rev-vdW-DF2 predicts that monoclinic Hf2ZrTaS8 in C2/m (remark: doubtful: it includes the strain energy of another functional's geometry) has a formation energy per atom of -1.7 eV/atom.